First-principles data

crystal, space group, case, functional, remark, result
LiMgAuSn, F-43m, -, MACE-MPA-0 (machine-learned potential), -, minimum optical phonon frequency ω_min at the Γ point (imaginary modes negative) 96.22 1/cm
trigonal In6PAs5, P3m1, +2.4% (0001) biaxial strain, PET-OMAD-S (machine-learned potential), -, minimum optical phonon frequency ω_min at the Γ point (imaginary modes negative) 28.04 1/cm
cubic PtTaSi, F-43m, -, MACE-MPA-0 (machine-learned potential), -, minimum optical phonon frequency ω_min at the Γ point (imaginary modes negative) 151.5 1/cm
trigonal Al2AsP, P3m1, -, PET-OMat-S (machine-learned potential), -, minimum optical phonon frequency ω_min at the Γ point (imaginary modes negative) 86.38 1/cm
NbMoN2, P-3m1, -, GGA-PBEsol, -, minimum optical phonon frequency ω_min at the Γ point (imaginary modes negative) 198.4 1/cm
tetragonal Al2Ni, I4/mmm, "+6.75% shear, axes [001] and [100]", r²SCAN, -, minimum optical phonon frequency ω_min at the Γ point (imaginary modes negative) 175.0 1/cm
tetragonal Na2LiSbI6, P4/m, -, GGA-PBE, -, minimum optical phonon frequency ω_min at the Γ point (imaginary modes negative) -70.37 1/cm
hexagonal AlWTa, P-6m2, -, GGA-PBE, -, minimum optical phonon frequency ω_min at the Γ point (imaginary modes negative) -176.4 1/cm
rhombohedral AlInO3, R32, -, GGA-PBEsol, -, minimum optical phonon frequency ω_min at the Γ point (imaginary modes negative) 143.4 1/cm
CdAs2, Pna21, -, r²SCAN, -, minimum optical phonon frequency ω_min at the Γ point (imaginary modes negative) 41.23 1/cm
tetragonal RbBr2F, P4/mmm, -, PET-MAD-S 1.6 (machine-learned potential), -, minimum optical phonon frequency ω_min at the Γ point (imaginary modes negative) 58.73 1/cm
orthorhombic CuCoTa, Imma, -, PET-OMat-S (machine-learned potential), -, minimum optical phonon frequency ω_min at the Γ point (imaginary modes negative) -43.64 1/cm
hexagonal CuTi, P-6m2, -, GGA-PBEsol, -, minimum optical phonon frequency ω_min at the Γ point (imaginary modes negative) 121.5 1/cm
rhombohedral arsenic triiodide (AsI3), R-3, under 1 GPa pressure, r2SCAN+D3(BJ), -, minimum optical phonon frequency ω_min at the Γ point (imaginary modes negative) 41.52 1/cm
SnWO5, Pmc21, -, r²SCAN, -, minimum optical phonon frequency ω_min at the Γ point (imaginary modes negative) 38.48 1/cm; average ε_∞ 3.582; orientationally averaged refractive index in the long-wavelength limit 1.893
tetragonal WTeO6, P4/mmm, -, PET-OMat-S (machine-learned potential), -, minimum optical phonon frequency ω_min at the Γ point (imaginary modes negative) 53.17 1/cm
hcp cadmium, -, -2% (0001) biaxial strain, GGA-PBE, -, minimum optical phonon frequency ω_min at the Γ point (imaginary modes negative) 30.52 1/cm
2H-copper gallium oxide, -, -1.5% (0001) biaxial strain, PBEsol+D3(BJ), -, minimum optical phonon frequency ω_min at the Γ point (imaginary modes negative) 47.02 1/cm
tetragonal AlGaP2, P-4m2, +1.6% strain applied along the [100] axis, GGA-PBE, -, minimum optical phonon frequency ω_min at the Γ point (imaginary modes negative) 123.8 1/cm; average ε_∞ 9.398; orientationally averaged refractive index in the long-wavelength limit 3.066
Zn6S3Te2Se, P31m, -, PET-OMAD-S (machine-learned potential), -, minimum optical phonon frequency ω_min at the Γ point (imaginary modes negative) 51.14 1/cm
cubic double perovskite strontium gallium tantalate, -, "+3% (110) biaxial strain, out-of-plane dimension fixed", GGA-PBEsol, -, minimum optical phonon frequency ω_min at the Γ point (imaginary modes negative) -100.1 1/cm; average ε_∞ 4.597; orientationally averaged refractive index in the long-wavelength limit 2.144
trigonal Sn6O, P-31m, -, GFN1-xTB (tight binding), doubtful: it relaxed to a cell whose proportions differ from the given one's by over 8%, minimum optical phonon frequency ω_min at the Γ point (imaginary modes negative) -83.02 1/cm
Al4TeSe2S, -, "2D sheet, uniaxially strained in-plane by +4%, normal to a shortest lattice vector, remaining dimensions unchanged", GGA-PBEsol, -, minimum optical phonon frequency ω_min at the Γ point (imaginary modes negative) 55.65 1/cm
hexagonal lithium nitride (Li3N), P6/mmm, +2% (0001) biaxial strain, GGA-PBEsol, -, minimum optical phonon frequency ω_min at the Γ point (imaginary modes negative) -38.94 1/cm